Simulation summary

## amorphous SiO2 with 4.1×10¹⁴ OH/cm², reaction O-H* + GaCl3 → O-GaCl2* + HCl at a full inhibitor layer of (dimethylamino)trimethylsilane (bound by SiMe3(NMe2) + H* → SiC3H9* + C2H7N; 2.8 per nm²), less one molecule per cell,, 1.45 nm² surface unit cell, gas-phase pressure of 10 Pa
transition-state theory on optB88-vdW//r²SCAN+rVV10 results
remark: not checked against measurements; one patch of a glass that a learned potential made; the slab has a lower form; with estimated vibrations
log10 of the net rate per site in s⁻¹, ignoring competing reactions (150 °C): 2.5
log10 of the net rate per site in s⁻¹, ignoring competing reactions (250 °C): 2.0
log10 of the net rate per site in s⁻¹, ignoring competing reactions (350 °C): 1.5

## clean Ru(0001), reaction [C4H9S]* + Ru(acac)2(CO)2 → [C4H9S]Ru(acac)2(CO)* + CO (Ru(acac)2(CO)2 = bis(acetylacetonato)dicarbonylruthenium) at a full inhibitor layer of butanethiol (bound by BuSH → C4H9S* + ½ H2; 5.7 per nm²), 1.57 nm² surface unit cell, gas-phase pressure of 10 Pa
transition-state theory on rev-vdW-DF2//r²SCAN+rVV10 results
remark: not checked against measurements; from a constrained structure, not a true saddle; the final products' energy is unknown; with estimated vibrations
log10 of the net rate per site in s⁻¹, ignoring competing reactions (150 °C): -95.5
log10 of the net rate per site in s⁻¹, ignoring competing reactions (250 °C): -77.9
log10 of the net rate per site in s⁻¹, ignoring competing reactions (350 °C): -65.9

## hydroxylated (0001) surface of hexagonal La2O3 with 10.0 OH groups per nm², reaction Ru(EtCp)2 → Ru(EtCp)* + EtCp* (Ru(EtCp)2 = bis(ethylcyclopentadienyl)ruthenium), 1.20 nm² surface unit cell, gas-phase pressure of 10 Pa
transition-state theory on r²SCAN+rVV10 results
remark: this method missed its lab check on sticking probabilities; crowded by its periodic images; the product can fall back, so it assumes a further step that takes 1 s; the saddle covers only part of the step; the slab has a lower form; the surface has many forms, and lower ones may exist; with estimated vibrations
log10 of the net rate per site in s⁻¹, ignoring competing reactions (150 °C): -29.5
log10 of the net rate per site in s⁻¹, ignoring competing reactions (250 °C): -26.6
log10 of the net rate per site in s⁻¹, ignoring competing reactions (350 °C): -24.7
log10 of the net rate per site in s⁻¹, ignoring competing reactions (450 °C): -23.3

## Si(100)-(2×1) surface with one OH and one H per dimer and all OH groups aligned on one side of the row, reaction O-H* + Hf(MeCp)2Me(OMe) → O-Hf(MeCp)2(OMe)* + CH4 (Hf(MeCp)2Me(OMe) = methoxo(methyl)bis(methylcyclopentadienyl)hafnium), 1.18 nm² surface unit cell, gas-phase pressure of 10 Pa
transition-state theory on rev-vdW-DF2//r²SCAN+rVV10 results
remark: this method missed its lab check on sticking probabilities; with estimated vibrations
log10 of the net rate per site in s⁻¹, ignoring competing reactions (150 °C): -2.0
log10 of the net rate per site in s⁻¹, ignoring competing reactions (250 °C): -2.7
log10 of the net rate per site in s⁻¹, ignoring competing reactions (350 °C): -3.2
log10 of the net rate per site in s⁻¹, ignoring competing reactions (450 °C): -3.5

## pristine TiN(100), reaction [C7H8N]* + Ru(EtCp)2 → EtCp* + [C7H8N]Ru(EtCp) (Ru(EtCp)2 = bis(ethylcyclopentadienyl)ruthenium) at a full inhibitor layer of p-toluidine (bound by toluidine → C7H8N* + ½ H2; 5.6 per nm²), 1.78 nm² surface unit cell, gas-phase pressure of 10 Pa
transition-state theory on rev-vdW-DF2//r²SCAN+rVV10 results
remark: not checked against measurements; a surface atom is drawn up, over an unknown barrier; an inhibitor lifts off the surface, over an unknown barrier; from a constrained structure, not a true saddle; its electronic state is in doubt; the final products' energy is unknown; with estimated vibrations
log10 of the net rate per site in s⁻¹, ignoring competing reactions (150 °C): -97.9
log10 of the net rate per site in s⁻¹, ignoring competing reactions (250 °C): -79.4
log10 of the net rate per site in s⁻¹, ignoring competing reactions (350 °C): -66.7

## amorphous HfO2 with 6.7 OH per nm², reaction OH* + BuSH → SBu* + H2O (BuSH = butanethiol), 1.19 nm² cell, gas at 10 Pa
transition-state theory on ωB97M-V//r²SCAN+rVV10 results
remark: r2SCAN+rVV10 missed its lab check on sticking probabilities; one patch of a glass that a learned potential made
log10 of the net rate per site in s⁻¹, ignoring competing reactions (150 °C): 3.0
log10 of the net rate per site in s⁻¹, ignoring competing reactions (250 °C): 2.5
log10 of the net rate per site in s⁻¹, ignoring competing reactions (350 °C): 2.0
log10 of the net rate per site in s⁻¹, ignoring competing reactions (450 °C): 1.6

## clean Cu(111), reaction Ru(EtCp)2 → Ru(EtCp)* + EtCp* (Ru(EtCp)2 = bis(ethylcyclopentadienyl)ruthenium) at a full inhibitor layer of octylphosphonic acid (bound by OctPO3H2 → PC8H18O3* + ½ H2; 5.4 per nm²), 1.48 nm² surface unit cell, gas-phase pressure of 10 Pa
transition-state theory on rev-vdW-DF2//r²SCAN+rVV10 results
remark: not checked against measurements; a surface atom is drawn up, over an unknown barrier; from a constrained structure, not a true saddle; the final products' energy is unknown; the inhibitors move aside, over an unknown barrier; with estimated vibrations
log10 of the net rate per site in s⁻¹, ignoring competing reactions (150 °C): -104.8
log10 of the net rate per site in s⁻¹, ignoring competing reactions (250 °C): -84.9
log10 of the net rate per site in s⁻¹, ignoring competing reactions (350 °C): -71.3

## bare W(110), reaction C7H18NO2Si* → C3H8N* + C4H10O2Si* at a full inhibitor layer of (3-aminopropyl)triethoxysilane (bound by APTES → SiC7H18NO2* + C2H5O*; 1.3 per nm²), 1.48 nm² cell
transition-state theory on optB88-vdW//r²SCAN+rVV10 results
remark: r2SCAN+rVV10 missed its lab check on layers' densities and losses; faster ways of decomposing weren't searched; the product can fall back, so it assumes a further step that takes 1 s; the products may lie far above their lowest places; with estimated vibrations
log10 of the net rate per site in s⁻¹, ignoring competing reactions (150 °C): -1.9
log10 of the net rate per site in s⁻¹, ignoring competing reactions (250 °C): -1.6
log10 of the net rate per site in s⁻¹, ignoring competing reactions (350 °C): -1.4
log10 of the net rate per site in s⁻¹, ignoring competing reactions (450 °C): -1.2

## amorphous Ta2O5 with 4.7 OH per nm², reaction O-H* + MoCp2H2 → O-MoH(C5H5)2* + H2 (MoCp2H2 = bis(cyclopentadienyl)dihydridomolybdenum), 1.27 nm² cell, gas at 10 Pa
transition-state theory on optB88-vdW//r²SCAN+rVV10 results
remark: r2SCAN+rVV10 missed its lab check on sticking probabilities; a lower path may exist; a structure isn't fully relaxed; one patch of a glass that a learned potential made; the slab has a lower form
log10 of the net rate per site in s⁻¹, ignoring competing reactions (150 °C): -2.6
log10 of the net rate per site in s⁻¹, ignoring competing reactions (250 °C): -0.4
log10 of the net rate per site in s⁻¹, ignoring competing reactions (350 °C): -0.4
log10 of the net rate per site in s⁻¹, ignoring competing reactions (450 °C): -0.4